Calculated properties

We ran r2SCAN+rVV10 on a top Ga atom (originally bonded to 5 F) carrying 3 NH2 (the surface has 3 F fewer) on GaF3(01-12) at its fivefold site (2.01 nm² cell) and found that its Bader net atomic charge (NAC) of Ga is 1.91 e, its Q$_{Bader}$(ligands, total) is -1.30 e, its outward relaxation of the Ga atom is 0.18 Å, its length of the shortest bond between Ga and a surface atom is 1.93 Å and its residual coordination number of the Ga atom to the surface is 2.
When a top Ga atom (originally bonded to 3 N and 3 F) carrying 1 NMe2 (the surface has 1 F fewer) on GaN (0001) slab carrying 0.75 F per top Ga (in-plane supercell area: 1.40 nm2) is calculated with r2SCAN+rVV10 (remark: the polar slab has an unscreened field), the Bader net atomic charge (NAC) of Ga is 1.68 e, the Q$_{Bader}$(ligands, total) is -0.37 e, the outward relaxation of the Ga atom is 0.01 Å, the length of the shortest bond between Ga and a surface atom is 1.97 Å and the residual coordination number of the Ga atom to the surface is 3.
When Ga on Al's site in rhombohedral LaAlO3 (space group R-3c) is calculated with DFT-r2SCAN, the Q$_{Bader}$(Ga), q = 0 is 2.03 e.